Calculated properties

## Mn4Si7 [P-4c2]
HISS results
average electron effective mass: 1.26 m_e

## Ca3 Nb2 O9 Ti1 [P-3m1, no. 164]
HISS results
theoretical band gap Eg: 0.00 eV

## Au7 Cu2 [C2/m, no. 12]
MACE-MPA-0 (machine-learned potential) results
compression modulus: 132 GPa

## Hf1 Mn4 Ti1 [P-3m1, no. 164]
SevenNet-0 (machine-learned potential) results
frequency of the lowest Γ-point optical mode (negative values denote imaginary frequencies): 65.73 cm-1

## Sn3Ge12C [P3m1]
GFN1-xTB (tight binding) results
remark: without LO-TO splitting
highest optical phonon frequency at Γ: 577 cm-1

## Ba1 Cs1 P1 [F-43m, no. 216]
r²SCAN results
formation energy from the elements: -0.71 eV/atom

## CsBe4P3 [P4/mmm]
MACE-MPA-0 (machine-learned potential) results
remark: without LO-TO splitting
highest optical phonon frequency at Γ: 601 cm-1

## Ir2 Sc1 Ti1 [P4/mmm, no. 123]
PET-OMat-S (machine-learned potential) results
formation energy from the elements: -0.94 eV/atom